Computed values

RPBE//rev-vdW-DF2 run on cyclo[CCHCHCHCHCH]* + O* → cyclo[CCCHCHCHCH]* + OH* on Mo(321) finished: activation barrier from the separately adsorbed reactants = 1.21 eV
optB88-vdW//rev-vdW-DF2 run on the reaction CHCHCO* + O* → CCHCO* + OH* on Ru(0001) (remark: the same calculation in rev-vdW-DF2 missed its lab check) finished: activation barrier from the separately adsorbed reactants = 1.60 eV
RPBE//rev-vdW-DF2 run on reaction Ir(acac)(CO)2* + O* → Ir(acac)(CO)* + CO2* on Ir(111), acac: acetylacetonate (remark: the saddle is only one stage's, and another may be higher; DFT didn't follow the whole path) finished: activation barrier from the separately adsorbed reactants = 2.08 eV
RPBE//rev-vdW-DF2 run on reaction Rh(acac)(CO)2* + O* → Rh(CH3C(O)CHC(CH2)O)(CO)2* + OH* on Rh(111) precovered with 5.1 O per nm², 1.57 nm² cell, acac: acetylacetonate finished: activation barrier from the separately adsorbed reactants = 1.24 eV